DFT results

Crystal, Symmetry, Case, Theory, EB of the lowest-lying direct exciton [eV], Index of refraction n at a wavelength of 589 nm accounting for electron-hole attraction
Ba2MgF6, I4/mmm, -0.75% equibiaxial strain in (001), HSE06+BSE, 1.298, 1.629